- ordered Ge0.5Si0.5O2(010) surface in #65, film thickness 6.1 Å: HSE06@PBE theoretical energy gap 4.2 eV
- Co3Se4, (001) surface slab, film thickness ~11 Å: DFT-PBEsol (remark: doubtful) highest spin moment of any atom 0.000 Bohr magnetons
- Sc2O3(100) surface in #12, film thickness 16.9 Å: DFT-PBEsol ionization potential (IP) 6.6 eV
- ordered Hf0.5Zr0.5In(010) surface in #11, film thickness 4.1 Å: DFT-PBEsol surface energy σ 1.4 J m-2
- zinc blende SnC(110) surface in #216, H-capped slab of thickness 7.1 Å: PBE0@PBE theoretical energy gap 3.6 eV
- SnSi5C6 in #156, neutral tin-site vacancy, 48-site supercell, all Δμ = 0 relative to the elemental phases: DFT (LDA) (remark: doubtful) formation energy E_f 4.3 eV
- ordered MgPb2S2.5Se0.5 in #156: r²SCAN+rVV10 theoretical maximum bandgap in the neighbourhood of the Fermi energy 0.474 eV, theoretical E_LUMO − E_HOMO 0.474 eV
- 2H-WSSe in P63mc: DFT (LDA) directionally averaged hole effective mass (harmonic mean) 0.728 m₀
- ordered Sc0.25Ga0.75N in #221: SevenNet-l3i5 (machine-learned potential) V/N 10 Å^3/atom
- karrooite (MgTi2O5) in Cmcm: DFT-r2SCAN (remark: doubtful: it includes the strain energy of another functional's geometry) formation energy from the elements -3.3 eV atom⁻¹; vs experiment: formation enthalpy = -2509.3 kJ/mol (298 K, solution calorimetry)
- ordered Si2.5Ge0.5N4 in #166: TPSS (remark: doubtful: it includes the strain energy of another functional's geometry) energy relative to the composition-weighted average of Si3N4 and Ge3N4 in their Fd-3m forms 40.90 meV/atom
- Sn3SiC4 in P-43m: DFT-r2SCAN highest zone-center phonon frequency of the computed cell 699.4 cm^-1, ν_VRH 0.219, H_V (empirical estimate) 16.43 GPa, v_L (polycrystal) 6.970 km s⁻¹, isotropic aggregate V_S 4.183 km s⁻¹, θ_D from elastic constants 565.9 K
- delta-GaSe, free-standing 2D crystal, 2-layer slab: revPBE+D3(BJ) ionization potential (IP) 5.3 eV; vs experiment: GaSe (phase not stated): ionisation energy = 5.4 eV
- ordered In0.25Ga0.75Sb0.25P0.75 in #160: MACE-MPA-0 (machine-learned potential) formation energy from the elements -0.3 eV atom⁻¹
- beta-PbO in #57, free-standing 2D crystal, 4-layer slab: DFT (LDA) conduction band minimum below the vacuum level 3.0 eV
- NiAsSe in #198, neutral nickel-on-arsenic antisite defect, 24-site supercell: DFT-PBE density of states within about 0.4 eV of the Fermi energy 0.594 states/eV per atom, spin polarization near the Fermi level -1.92 %
- Y2ScGaN4 in R3m, (11-20) surface, 4.9 Å film: DFT-PBEsol conduction band minimum below the vacuum level 3.0 eV
- TaCo2Al in #123: DFT-PBEsol a 2.777 Å, unit-cell edge length c 6.468 Å
- Hf2ZrSSe5 in Cm, sheet, 2 layers: HSE06@PBE theoretical minimum vertical band gap 1.633 eV
- InAs in #119, ε_biaxial = -3%, strain plane (001): DFT-PBEsol a 4.175 Å, unit-cell edge length c 6.290 Å
- LiSrAl2InP4 in #111: PET-OMat-S (machine-learned potential) (remark: doubtful: the cell and its end members may not have kept one structure) energy relative to the composition-weighted average of LiSrIn3P4 and LiSrAl3P4 in their P-43m forms -12.03 meV/atom
- orthorhombic Mo2C(010) surface, film thickness 9.1 Å: SevenNet-l3i5 (machine-learned potential) surface energy σ 3.2 J m-2
- ordered Hf1.5Ti1.5MoN2 in #5: rSCAN (remark: doubtful: it includes the strain energy of another functional's geometry) formation energy from the elements -1.2 eV atom⁻¹
- TaSTe in #160: LDA (VWN) density of states within about 0.2 eV of the Fermi energy 0.981 states/eV per atom, ⟨v_F⟩ 2.187 10⁵ m/s